Calculated properties

formula, space group, system, functional, remark, result
Sc3Pd2Zn3Si, P-62m, -, TM, -, calculated E_g 0.00 eV
digallium pentatelluride (Ga₂Te₅), No. 87, -, DFT (PBEsol), without LO-TO splitting, maximum zone-center phonon frequency (no LO-TO splitting) 227 cm⁻¹
FrNa₂AsS₄, No. 121, "+2.25% biaxial strain parallel to (100), zero out-of-plane strain", r2SCAN meta-GGA, without LO-TO splitting, maximum zone-center phonon frequency (no LO-TO splitting) 395 cm⁻¹
Y2O2Se, P-3m1, -1% uniaxial strain along [11-20], r2SCAN meta-GGA, -, total energy per atom referenced to zero strain 0.893 meV/atom; tension-positive uniaxial stress -1.572 GPa
intermetallic Ti₄PtZn, No. 123, -, DFT-LDA, doubtful: it includes the strain energy of another functional's geometry, formation enthalpy -0.45 eV atom⁻¹
intermetallic LiIrNiGa, No. 44, -, r2SCAN meta-GGA, -, mass density 11.25 g/cm3; mean nearest-neighbour distance 2.503 Å; mean interatomic distance between lithium and its 8 nearest neighbouring atoms 2.504 Å
CaCo₂SiPb, No. 107, -, r2SCAN meta-GGA, -, volume 17.9 Å^3/atom
Rb4KH5, R-3m, -1% biaxial strain in the (0001) plane, r2SCAN meta-GGA, -, total energy per atom referenced to zero strain 0.410 meV/atom; direction-averaged in-plane stress σ_ip (positive for tension) -0.256 GPa